Simulation summary

clean RuAl(110), surface Ru atom (bonded to 6 Al and 4 Ru, and to C of the adsorbate; level with the adsorbate-free surface's top heavy atom) beside reacted hexafluorobutadiene (split into 3 × F (on Al and Ru) and C4F3 (on Al and Ru)), at a coverage of 1.00/nm² by RPBE ΔSCF on r²SCAN+rVV10 geometries (remark: its lab check passed, but had no case like this; other products may be lower) → Ru 3d5/2 binding energy shift relative to the substrate peak 0.50 eV